Computed values

wurtzite AlN (P63mc), (11-20) surface, 9.4 Å film by HSE06@PBE → calculated bandgap 4.23 eV [experiment: bulk AlN (wurtzite, P63mc): band gap 6.2 eV (300 K, direct)]